DFT results

* TaN [P-6m2], Sb migration by the vacancy mechanism, on Ta's site, paired with a vacancy of Ta, rich limits set by the pure elements or spontaneous vacancies, ignoring other compounds: r²SCAN (remark: this method missed its lab check; diffusion in real samples may be far faster) activation energy of diffusion with equilibrium vacancies, Ta-rich 6.94 eV, activation energy of diffusion with equilibrium vacancies, N-rich 4.28 eV
* AuAl$_{2}$ [Fm$\bar{3}$m], vacancy-mediated Cu diffusion, Al sublattice, paired with V_Al, rich limits at the elemental references or the onset of spontaneous vacancy formation, other compounds not considered: PBEsol on r²SCAN geometries (remark: the same calculation in r2SCAN missed its lab check; an upper bound; diffusion in real samples may be far faster) activation energy of diffusion with equilibrium vacancies, Au-rich 2.15 eV, activation energy of diffusion with equilibrium vacancies, Al-rich 2.83 eV
* Ru2Al3 [I4/mmm], Ag migration by the vacancy mechanism, on Al's site, paired with a vacancy of Al, rich limits set by the pure elements or spontaneous vacancies, ignoring other compounds: r²SCAN (remark: this method missed its lab check; an upper bound; diffusion in real samples may be far faster) activation energy of diffusion with equilibrium vacancies, Ru-rich 2.90 eV, activation energy of diffusion with equilibrium vacancies, Al-rich 4.18 eV
* NiAl [Pm$\bar{3}$m], vacancy-mediated Y diffusion, Al sublattice, paired with V_Al, rich limits at the elemental references or the onset of spontaneous vacancy formation, other compounds not considered: RPBE on r²SCAN geometries (remark: the same calculation in r2SCAN missed its lab check; diffusion in real samples may be far faster) activation energy of diffusion with equilibrium vacancies, Ni-rich 2.13 eV, activation energy of diffusion with equilibrium vacancies, Al-rich 3.17 eV